{"compound": "elementary step H2O* + Cl* → HCl* + OH* on Al/Sc-terminated Al3Sc(111)", "method": "harmonic transition-state theory on RPBE//rev-vdW-DF2", "log10 of the forward rate constant in s⁻¹ (200 °C, per site at unit coverages)": 2.9, "log10 of the forward rate constant in s⁻¹ (300 °C, per site at unit coverages)": 4.3, "log10 of the forward rate constant in s⁻¹ (400 °C, per site at unit coverages)": 5.3, "log10 of the backward rate constant in s⁻¹ (300 °C, per site at unit coverages)": 9.5}
{"compound": "scission of surface-bound CHCO into surface-bound CH and CO on Ru(0001)", "method": "harmonic transition-state theory on RPBE//rev-vdW-DF2", "log10 of the forward rate constant in s⁻¹ (200 °C)": 11.1, "log10 of the forward rate constant in s⁻¹ (300 °C)": 11.6, "log10 of the forward rate constant in s⁻¹ (400 °C)": 11.9, "log10 of the backward rate constant in s⁻¹ (300 °C, per site at unit coverages)": 0.9}
{"compound": "CNH* → CN* + H* on Al/Ir-terminated IrAl(110)", "method": "harmonic transition-state theory on optB88-vdW//rev-vdW-DF2", "remark": "the same calculation in rev-vdW-DF2 missed its lab check on barriers", "log10 of the forward rate constant in s⁻¹ (200 °C)": 3.1, "log10 of the forward rate constant in s⁻¹ (300 °C)": 4.7, "log10 of the forward rate constant in s⁻¹ (400 °C)": 5.8, "log10 of the backward rate constant in s⁻¹ (300 °C, per site at unit coverages)": 4.3}
{"compound": "H2O(a) + Cl(a) → HCl(a) + OH(a) on TaSi2(10-12) (Si-terminated)", "method": "harmonic transition-state theory on rev-vdW-DF2", "remark": "this method missed its lab check on barriers", "log10 of the forward rate constant in s⁻¹ (200 °C, per site at unit coverages)": 7.8, "log10 of the forward rate constant in s⁻¹ (300 °C, per site at unit coverages)": 8.6, "log10 of the forward rate constant in s⁻¹ (400 °C, per site at unit coverages)": 9.1, "log10 of the backward rate constant in s⁻¹ (300 °C, per site at unit coverages)": 10.9}
{"compound": "elementary step Mo(cyclo[C(CHCH3)CHCHCHCH])(ads) → Mo(ads) + cyclo[C(CHCH3)CHCHCHCH](ads) on the Mo(110) surface", "method": "harmonic transition-state theory on optB88-vdW//rev-vdW-DF2", "remark": "the same calculation in rev-vdW-DF2 missed its lab check on barriers; the barrier may be far too high, as the path may not begin at the reactant's lowest pose", "log10 of the forward rate constant in s⁻¹ (200 °C)": 10.2, "log10 of the forward rate constant in s⁻¹ (300 °C)": 10.7, "log10 of the forward rate constant in s⁻¹ (400 °C)": 11.1, "log10 of the backward rate constant in s⁻¹ (300 °C, per site at unit coverages)": 9.4}
{"compound": "the reaction CCHCHCHCCH2CH2CO* → CCHCHCHCCHCH2CO* + H* on Rh(211)", "method": "harmonic transition-state theory on optB88-vdW//rev-vdW-DF2", "remark": "the same calculation in rev-vdW-DF2 missed its lab check on barriers", "log10 of the forward rate constant in s⁻¹ (200 °C)": 7.9, "log10 of the forward rate constant in s⁻¹ (300 °C)": 8.7, "log10 of the forward rate constant in s⁻¹ (400 °C)": 9.3, "log10 of the backward rate constant in s⁻¹ (300 °C, per site at unit coverages)": 5.0}
{"compound": "Mo(C6H6)2(a) → Mo(C6H6)(a) + C6H6(a) at the Si-terminated MoSi2(112) surface, tetragonal polymorph", "method": "harmonic transition-state theory on RPBE//rev-vdW-DF2", "remark": "the path may rise further; only an estimate, as no saddle converged; the reactant is unbound in this method, so this means little", "log10 of the forward rate constant in s⁻¹ (200 °C)": -7.5, "log10 of the forward rate constant in s⁻¹ (300 °C)": -3.9, "log10 of the forward rate constant in s⁻¹ (400 °C)": -1.4}
{"compound": "reaction AlH(N(CH3)2)2* → AlH(N(CH3)2)* + N(CH3)2* on Al-terminated θ-CuAl2(001)", "method": "harmonic transition-state theory on RPBE//rev-vdW-DF2", "log10 of the forward rate constant in s⁻¹ (200 °C)": 9.5, "log10 of the forward rate constant in s⁻¹ (300 °C)": 10.2, "log10 of the forward rate constant in s⁻¹ (400 °C)": 10.7, "log10 of the backward rate constant in s⁻¹ (300 °C, per site at unit coverages)": 10.1, "log10 of the reaction probability per collision from the gas (300 °C)": -0.1}
{"compound": "SiClCH3* → CH3* + SiCl* on Si-terminated Mo3Si(110)", "method": "harmonic transition-state theory on optB88-vdW//rev-vdW-DF2", "remark": "the same calculation in rev-vdW-DF2 missed its lab check on barriers", "log10 of the forward rate constant in s⁻¹ (200 °C)": -1.0, "log10 of the forward rate constant in s⁻¹ (300 °C)": 1.4, "log10 of the forward rate constant in s⁻¹ (400 °C)": 3.1, "log10 of the backward rate constant in s⁻¹ (300 °C, per site at unit coverages)": 2.9}
{"compound": "the reaction CHOH* → COH* + H* on Co/Si-terminated CoSi2(110)", "method": "harmonic transition-state theory on rev-vdW-DF2", "remark": "this method missed its lab check on barriers", "log10 of the forward rate constant in s⁻¹ (200 °C)": 3.4, "log10 of the forward rate constant in s⁻¹ (300 °C)": 5.1, "log10 of the forward rate constant in s⁻¹ (400 °C)": 6.3, "log10 of the backward rate constant in s⁻¹ (300 °C, per site at unit coverages)": 7.7}
{"compound": "transfer of CH3CH(CH2)CH3 from adsorbed Al(CH3CH(CH2)CH3)(Me-amd) onto the Al/Co-terminated CoAl(110) surface to leave adsorbed Al(Me-amd)", "system": "Me-amd: N,N'-dimethylacetamidinate", "method": "harmonic transition-state theory on RPBE//rev-vdW-DF2", "log10 of the forward rate constant in s⁻¹ (200 °C)": 12.2, "log10 of the forward rate constant in s⁻¹ (300 °C)": 12.6, "log10 of the forward rate constant in s⁻¹ (400 °C)": 12.8, "log10 of the backward rate constant in s⁻¹ (300 °C, per site at unit coverages)": 6.4}
{"compound": "reaction TaCp(CO)4* → Ta(cyclo[CCHCHCHCH])(CO)4* + H* on Al-terminated Al3Ta(110)", "method": "harmonic transition-state theory on optB88-vdW//rev-vdW-DF2", "remark": "the same calculation in rev-vdW-DF2 missed its lab check on barriers", "log10 of the forward rate constant in s⁻¹ (200 °C)": -0.1, "log10 of the forward rate constant in s⁻¹ (300 °C)": 2.3, "log10 of the forward rate constant in s⁻¹ (400 °C)": 4.1, "log10 of the backward rate constant in s⁻¹ (300 °C, per site at unit coverages)": -0.9, "log10 of the reaction probability per collision from the gas (300 °C)": -8.6}
{"compound": "the reaction Ir(MeCp)(cod)* → Ir(MeCp)* + cod* on Ir(211)", "system": "cod: 1,5-cyclooctadiene", "method": "harmonic transition-state theory on optB88-vdW//rev-vdW-DF2", "remark": "the same calculation in rev-vdW-DF2 missed its lab check on barriers; DFT didn't follow the whole path; an earlier saddle may be higher", "log10 of the forward rate constant in s⁻¹ (200 °C)": 5.2, "log10 of the forward rate constant in s⁻¹ (300 °C)": 6.7, "log10 of the forward rate constant in s⁻¹ (400 °C)": 7.7, "log10 of the backward rate constant in s⁻¹ (300 °C, per site at unit coverages)": -7.4, "log10 of the reaction probability per collision from the gas (300 °C)": 0.0}
{"compound": "step AlBr(ad) + H(ad) → Al(ad) + HBr(ad) on the Al termination of Al3Ti(110)", "method": "harmonic transition-state theory on RPBE//rev-vdW-DF2", "remark": "only an estimate, as no saddle converged", "log10 of the forward rate constant in s⁻¹ (200 °C, per site at unit coverages)": -4.9, "log10 of the forward rate constant in s⁻¹ (300 °C, per site at unit coverages)": -1.7, "log10 of the forward rate constant in s⁻¹ (400 °C, per site at unit coverages)": 0.5, "log10 of the backward rate constant in s⁻¹ (300 °C, per site at unit coverages)": 10.0}
{"compound": "reaction H2* → 2 H* on Ni-terminated δ-Ni2Si(100) (axes b < a < c)", "method": "harmonic transition-state theory on r2SCAN+rVV10//rev-vdW-DF2", "remark": "the same calculation in rev-vdW-DF2 missed its lab check on barriers", "log10 of the forward rate constant in s⁻¹ (200 °C)": 9.6, "log10 of the forward rate constant in s⁻¹ (300 °C)": 10.2, "log10 of the forward rate constant in s⁻¹ (400 °C)": 10.7, "log10 of the backward rate constant in s⁻¹ (300 °C, per site at unit coverages)": 10.4, "log10 of the reaction probability per collision from the gas (300 °C)": 0.0}
{"compound": "the reaction NH2N* → NH2* + N* on W(110)", "method": "harmonic transition-state theory on RPBE//rev-vdW-DF2", "log10 of the forward rate constant in s⁻¹ (200 °C)": 9.6, "log10 of the forward rate constant in s⁻¹ (300 °C)": 10.3, "log10 of the forward rate constant in s⁻¹ (400 °C)": 10.8, "log10 of the backward rate constant in s⁻¹ (300 °C, per site at unit coverages)": -7.6}